Calculated properties

With r²SCAN+rVV10//rev-vdW-DF2, we obtain for cyclo[CH2CHCHCHCHCH]* → C6H6* + H* on Ru(10-15) (remark: the same calculation in rev-vdW-DF2 missed its lab check) an activation barrier relative to the adsorbed reactant of 0.34 eV. With r²SCAN+rVV10//rev-vdW-DF2, we obtain for the dissociation of adsorbed BHN(CH3)2 into adsorbed BN(CH3)2 and H on Mo(111) (remark: the same calculation in rev-vdW-DF2 missed its lab check) an activation barrier relative to the adsorbed reactant of 0.23 eV.